crystal & symmetry & system & functional & remark & result \\
\hline
orthorhombic NiAgCu$_{2}$ & Pmm2 & - & PBEsol & - & density of states within about 0.2 eV of the Fermi level 0.536 states/eV per atom; mean Fermi velocity 4.774 10⁵ m/s \\
orthorhombic Zr$_{3}$V$_{2}$N$_{5}$ & Immm & - & r²SCAN & - & density of states within about 0.2 eV of the Fermi level 0.379 states/eV per atom; spin polarisation near the Fermi level 44.14 %; largest spin moment on one atom 2.018 μB \\
rhombohedral RuRh & R$\bar{3}$m & -2.25% biaxial strain parallel to (11$\bar{2}$0) & PBEsol & doubtful: the average over energy may be far from the value at the Fermi level itself, and can even change the other way & density of states within about 0.2 eV of the Fermi level 1.010 states/eV per atom \\
delta-tungsten mononitride & - & - & AM05 & - & density of states within about 0.2 eV of the Fermi level 0.494 states/eV per atom; mean Fermi velocity 7.293 10⁵ m/s \\
orthorhombic V$_{3}$Si$_{4}$As$_{2}$ & C222 & - & r²SCAN & - & density of states within about 0.2 eV of the Fermi level 0.370 states/eV per atom \\
hexagonal Zr$_{6}$MnTe$_{2}$ & P$\bar{6}$2m & -1.5% biaxial strain parallel to (10$\bar{1}$0) & PBE & - & density of states within about 0.2 eV of the Fermi level 0.852 states/eV per atom; spin polarisation near the Fermi level -18.39 %; largest spin moment on one atom 1.227 μB; energy relative to the unstrained cell 5.357 meV/atom; mean in-plane stress, positive in tension -2.694 GPa \\
trigonal PdCuIn & P3m1 & with the lattice vectors of NiCuIn & PBE & - & density of states within about 0.2 eV of the Fermi level 0.340 states/eV per atom \\
tetragonal Zr$_{2}$Si (dizirconium silicide) & I4/mcm & (001) in-plane biaxial strain of +4.5%, no out-of-plane cell relaxation & PBEsol & - & density of states within about 0.2 eV of the Fermi level 0.499 states/eV per atom; energy relative to the unstrained cell 68.81 meV/atom; mean in-plane stress, positive in tension 11.97 GPa \\
Sn2SSe2Te & P3m1 & at 4 GPa & PBE+D3(BJ) & - & density of states within about 0.2 eV of the Fermi level 0.496 states/eV per atom \\
hexagonal HfGa$_{2}$ & P6/mmm & - & LDA & doubtful: it relaxed to a cell whose proportions differ from the given one's by over 8% & density of states within about 0.2 eV of the Fermi level 0.169 states/eV per atom; mean Fermi velocity 5.895 10⁵ m/s \\
HfNb5 & P2/m & - & PBE & - & density of states within about 0.2 eV of the Fermi level 1.433 states/eV per atom \\
orthorhombic Pt$_{3}$Zn$_{3}$SnSb & Pmm2 & +0.75% biaxial strain parallel to (100) & PBE & - & density of states within about 0.2 eV of the Fermi level 0.294 states/eV per atom; energy relative to the unstrained cell 0.690 meV/atom; mean in-plane stress, positive in tension 0.833 GPa \\